Computed values

## tetragonal Be2LiBO4 [I-4]
DFT-r2SCAN results
shear modulus: 140 GPa
tensile modulus: 344 GPa

## rhombohedral TiVN2 (titanium vanadium nitride) [R-3m], no spin
DFT-r2SCAN results
shear modulus: 198 GPa
tensile modulus: 490 GPa